| Crystal | Space group | Functional | Remark | Result | lab value |
|---|---|---|---|---|---|
| lithium cobalt phosphide (LiCo2P2) | I4/mmm | r²SCAN | the magnetic order is undecided | largest atom-resolved magnetic moment 0.17 μB; magnetization 0.05 T; absolute value of the spin polarization at EF 23 %; E(lowest non-FM order) − E(FM) 3 meV per magnetic atom | - |
| strontium manganese zinc arsenide (SrMnZnAs2) | P3m1 | r²SCAN | - | largest atom-resolved magnetic moment 4.10 μB; magnetization 0.00 T; E(lowest non-FM order) − E(FM) -125 meV per magnetic atom | - |
| Nb2Tc3Fe | P4/mmm | r²SCAN | - | largest atom-resolved magnetic moment 3.12 μB; magnetization 0.45 T; absolute value of the spin polarization at EF 53 %; E(lowest non-FM order) − E(FM) 16.6 meV per magnetic atom | - |
| iron beryllium silicide (Fe2BeSi) | I4/mmm | r²SCAN | - | largest atom-resolved magnetic moment 1.55 μB; magnetization 0.00 T; absolute value of the spin polarization at EF 0.0 %; E(lowest non-FM order) − E(FM) -32.9 meV per magnetic atom | - |
| VFe2 | I4/mmm | r²SCAN | - | largest atom-resolved magnetic moment 2.64 μB; magnetization 1.07 T; absolute value of the spin polarization at EF 6 % | - |
| manganese ruthenium phosphide (MnRuP) | P-62m | GGA-PBE | - | largest atom-resolved magnetic moment 3.19 μB; magnetization 0.00 T; absolute value of the spin polarization at EF 0.0 %; E(lowest non-FM order) − E(FM) -47 meV per magnetic atom | - |
| titanium indium hydride (Ti3InH) | Pm-3m | r²SCAN | the magnetic order is undecided | largest atom-resolved magnetic moment 0.22 μB; magnetization 0.01 T; absolute value of the spin polarization at EF 3 %; E(lowest non-FM order) − E(FM) 1 meV per magnetic atom | - |
| tetragonal perovskite bismuth cobaltite | - | r²SCAN+U | - | largest atom-resolved magnetic moment 2.72 μB; magnetization 0.00 T; E(lowest non-FM order) − E(FM) -142 meV per magnetic atom | ordered moment = 3.24 μB (tetragonal, for Co) |
| Mn3BN | Cmcm | r²SCAN | - | largest atom-resolved magnetic moment 2.83 μB; magnetization 0.00 T; absolute value of the spin polarization at EF 0.0 %; E(lowest non-FM order) − E(FM) -21 meV per magnetic atom | - |
| manganese niobium oxide (MnNbO4) | I41md | r²SCAN+rVV10 | - | largest atom-resolved magnetic moment 3.28 μB; magnetization 0.70 T; E(lowest non-FM order) − E(FM) 17 meV per magnetic atom | - |
| Fe3C | P6322 | r²SCAN | - | largest atom-resolved magnetic moment 2.31 μB; magnetization 2.00 T; absolute value of the spin polarization at EF 45 %; E(lowest non-FM order) − E(FM) 27 meV per magnetic atom | Fe3C (Pnma): saturation magnetisation = 1.5 T |
| lanthanum vanadium antimonide (La3VSb5) | P63/mcm | r²SCAN+rVV10 | - | largest atom-resolved magnetic moment 2.10 μB; magnetization 0.08 T; absolute value of the spin polarization at EF 51 %; E(lowest non-FM order) − E(FM) 4 meV per magnetic atom | - |
| stannite Cu2CoSiS4 | - | r²SCAN | - | largest atom-resolved magnetic moment 2.28 μB; magnetization 0.00 T; E(lowest non-FM order) − E(FM) -26 meV per magnetic atom | - |
| K2LiVCl6 | Fm-3m | r²SCAN+rVV10 | - | largest atom-resolved magnetic moment 1.72 μB; magnetization 0.00 T | - |
| ThHO | F-43m | r²SCAN+rVV10 | the magnetic order is undecided | largest atom-resolved magnetic moment 0.09 μB; magnetization 0.13 T; absolute value of the spin polarization at EF 23 % | - |
| Li3RhB2C2 | R-3m | r²SCAN | the magnetic order is undecided | largest atom-resolved magnetic moment 0.37 μB; magnetization 0.05 T; absolute value of the spin polarization at EF 30 %; E(lowest non-FM order) − E(FM) 0.0 meV per magnetic atom | - |
| lithium iron antimonide (LiFeSb) | F-43m | r²SCAN | - | largest atom-resolved magnetic moment 3.00 μB; magnetization 0.00 T; absolute value of the spin polarization at EF 0.0 %; E(lowest non-FM order) − E(FM) -169.3 meV per magnetic atom | - |
| titanium iron hydride (TiFeH2) | Cmmm | r²SCAN | - | largest atom-resolved magnetic moment 1.71 μB; magnetization 0.00 T; absolute value of the spin polarization at EF 0.0 %; E(lowest non-FM order) − E(FM) -108 meV per magnetic atom | - |
| Sc-Mn-Rh compound ScMnRh2 | Fm-3m | r²SCAN | - | largest atom-resolved magnetic moment 3.96 μB; magnetization 0.86 T; absolute value of the spin polarization at EF 44 %; E(lowest non-FM order) − E(FM) 30.8 meV per magnetic atom | - |
| Rb6SeI | Amm2 | r²SCAN | - | largest atom-resolved magnetic moment 0.05 μB; magnetization 0.00 T; absolute value of the spin polarization at EF 0.0 % | - |
| Ba4Al4Si4H3 | P3m1 | r²SCAN | - | largest atom-resolved magnetic moment 0.07 μB; magnetization 0.03 T; absolute value of the spin polarization at EF 38 % | - |
| Sc2Au | I4/mmm | LDA | - | largest atom-resolved magnetic moment 0.28 μB; magnetization 0.19 T; absolute value of the spin polarization at EF 0.0 %; E(lowest non-FM order) − E(FM) 7 meV per magnetic atom | - |
| Ti-Au compound TiAu2 | I4/mmm | r²SCAN | - | largest atom-resolved magnetic moment 0.66 μB; magnetization 0.00 T; absolute value of the spin polarization at EF 0.0 %; E(lowest non-FM order) − E(FM) -19 meV per magnetic atom | - |
| Y-Sc-Al compound YScAl | Pnma | r²SCAN | the magnetic order is undecided | largest atom-resolved magnetic moment 0.15 μB; magnetization 0.00 T; absolute value of the spin polarization at EF 0.0 %; E(lowest non-FM order) − E(FM) -2 meV per magnetic atom | - |
| Co-Mn-Sn compound Co2MnSn | Fm-3m | GGA-PBE | - | largest atom-resolved magnetic moment 3.15 μB; magnetization 1.09 T; absolute value of the spin polarization at EF 76 %; E(lowest non-FM order) − E(FM) 126 meV per magnetic atom | ordered moment = 4 μB (L2_1, for Mn); Co2MnSn (Fm-3m): saturation magnetisation = 0.993 T (298 K, effective magnetisation, includes small anisotropy contribution; 100 nm film, ferromagnetic resonance) |
| Sr-Hg compound Sr2Hg | Pnma | r²SCAN | the magnetic order is undecided | largest atom-resolved magnetic moment 0.06 μB; magnetization 0.03 T; absolute value of the spin polarization at EF 13 %; E(lowest non-FM order) − E(FM) 3 meV per magnetic atom | - |
| osmium rhenium oxide (OsReO6) | P4/mmm | r²SCAN | - | largest atom-resolved magnetic moment 0.50 μB; E(lowest non-FM order) − E(FM) -11.5 meV per magnetic atom | - |
| CdNiBr4 | R-3m | r²SCAN+rVV10 | the magnetic order is undecided | largest atom-resolved magnetic moment 1.55 μB; magnetization 0.15 T; E(lowest non-FM order) − E(FM) 0.0 meV per magnetic atom | - |
| MnFe6Rh | R-3m | r²SCAN | - | largest atom-resolved magnetic moment 3.49 μB; magnetization 2.47 T; absolute value of the spin polarization at EF 52 %; E(lowest non-FM order) − E(FM) 63.1 meV per magnetic atom | - |
| MgMnSeS | P4/nmm | r²SCAN | - | largest atom-resolved magnetic moment 4.32 μB; magnetization 0.00 T; E(lowest non-FM order) − E(FM) -71 meV per magnetic atom | - |
| Ca-Y-Co compound CaY2Co2 | P-6m2 | r²SCAN | - | largest atom-resolved magnetic moment 1.58 μB; magnetization 0.00 T; absolute value of the spin polarization at EF 0.0 %; E(lowest non-FM order) − E(FM) -24.9 meV per magnetic atom | - |
| vanadium aluminum boride (V8Al3B6) | Cmmm | r²SCAN | - | largest atom-resolved magnetic moment 2.19 μB; magnetization 0.00 T; absolute value of the spin polarization at EF 0.0 %; E(lowest non-FM order) − E(FM) -147 meV per magnetic atom | - |